Simulation summary

| Crystal | Symmetry | Theory | Remark | E_form [eV atom⁻¹] |
|---|---|---|---|---|
| tetragonal KInSe2 | I-42d | WC | doubtful: it includes the strain energy of another functional's geometry | -0.8 |